DFT results

HSE06 predicts that Ba5Zn4Cd2 in Amm2 has an electronic density of states near the Fermi level (within about 0.4 eV) of 0.725 states/eV per atom.